Simulation summary

According to HSE, Mn on W's site beside an adatom of H in free-standing monolayer 2H-WS2 has a preferred charge state when the Fermi level lies at the middle of the band gap of 0.00 e, a largest stable q (signed) of 1 e and a q_min (stable charge states) of -1 e. According to r²SCAN+rVV10, Ag adsorbed on free-standing single-layer 2H-MoS2 has a preferred charge state when the Fermi level lies at the middle of the band gap of 1 e. According to rev-vdW-DF2, Ag adsorbed on free-standing single-layer 2H-MoSe2 has a preferred charge state when the Fermi level lies at the middle of the band gap of 0.00 e. According to dielectric-dependent range-separated hybrid r²SCAN, free-standing 2H-WSe2 monolayer with In at the Se site has a preferred charge state when the Fermi level lies at the middle of the band gap of 0.00 e, a largest stable q (signed) of 1 e and a q_min (stable charge states) of -1 e.